DFT results

beta-Si3N4 (space group P6_3/m), starting from the P63 structure / PET-OMAD-S+D3(BJ) (machine-learned potential) / relative energy E_rel (reference: P63/m structure): 0.00 meV per atom
KCsF2 (space group P4/mmm) / GW (G₀W₀@PBE) / calculated VBM–CBM gap: 8.05 eV
TiTa5C3Si3 (space group Cm), -0.75% (001) biaxial strain / RPBE / electronic density of states near the Fermi level (within about 0.4 eV): 0.417 states/eV per atom
In2SnSe4, two-dimensional (2D) nanosheet / rev-vdW-DF2 / electronic density of states near the Fermi level (within about 0.2 eV): 0.272 states/eV per atom
Al2InBAs4 (space group R3m) / DFT-HSE06 / calculated VBM–CBM gap: 0.21 eV
wurtzite AlAs / GFN1-xTB (tight binding) / bulk modulus: 67 GPa; vs experiment: AlAs (zincblende, F-43m): bulk modulus 77 GPa
TaSbSe5 (space group I4mm) / DFT-PBEsol / volume per atom: 44.7 Å³ per atom
TiHfSr2O6 (space group P4/mmm), +3% [100] uniaxial strain / DFT-PBEsol / volume per atom: 13.0 Å³ per atom
RhMnSb6 (space group C2/m), using the MnCoSb6 cell parameters / DFT-PBEsol / total magnetic moment per atom: 0.25 μB/atom
CuMgPI (space group P4/mmm) / DFT-r2SCAN / volume per atom: 20.7 Å³ per atom
RuSi (space group P6_3/mmc), NiAs-type starting geometry / DFT (LDA) / formation energy from the elements: -0.40 eV per atom; vs experiment: RuSi (phase not stated): formation enthalpy -67 kJ/mol (298 K)
Ag3CuCl4 (space group P-43m) / GFN1-xTB (tight binding) / min. optical phonon freq. at Γ (imag. as negative): 44.09 1/cm